When Sb on the Te site (SbTe) in trigonal YAlTeO₆ (space group P-31c) is calculated with r2SCAN with HSE06 band edges (remark: further charges may be stable), the number of unpaired electrons (q = 0) is 1 and the number of unpaired electrons (q = -1) is 0.00.
When C on the O site (CO) in cristobalite-type BAsO₄ (space group I-4) is calculated with r2SCAN with HSE06 band edges (remark: further charges may be stable), the number of unpaired electrons (q = +4) is 0.00, the number of unpaired electrons (q = +2) is 0.00, the number of unpaired electrons (q = +1) is 1, the number of unpaired electrons (q = 0) is 0.00 and the number of unpaired electrons (q = -2) is 0.00.
When Nb on the Hf site (NbHf) in monoclinic HfSnSi₂O₇ (space group C2) is calculated with r2SCAN with HSE06 band edges, the number of unpaired electrons (q = +1) is 0.00, the number of unpaired electrons (q = 0) is 1, the number of unpaired electrons (q = -1) is 2 and the number of unpaired electrons (q = -3) is 2.
When Nb on the Hf site (NbHf) in monoclinic ordered Hf₀.₅Ti₀.₅O₂ (space group P2/c) is calculated with r2SCAN with HSE06 band edges (remark: further charges may be stable), the number of unpaired electrons (q = +1) is 0.00 and the number of unpaired electrons (q = 0) is 1.